Simulation summary

crystal & symmetry & case & method & remark & base-10 logarithm of the mass-action constant for pair formation at 100 °C (dilute solution, concentrations per host atom) & base-10 logarithm of the mass-action constant for pair formation at 400 °C (dilute solution, concentrations per host atom) \\
\hline
Al & Fm-3m & Cu-Ti pair (Cu on Al's site and Ti on Al's site), 108-site supercell & RPBE on rescaled r2SCAN geometries & not checked against measurements; takes r2SCAN's k-mesh correction, which is too large for this functional; may not be converged with the k-mesh; only an order of magnitude, with no vibrational entropy & 2.4 & 2.0 \\
copper & Fm-3m & pair of substitutional W and F atoms on the Cu sublattice, periodic simulation cell of 108 sites & PBEsol on rescaled r2SCAN geometries & not checked against measurements; only an order of magnitude, with no vibrational entropy & 2.4 & 1.3 \\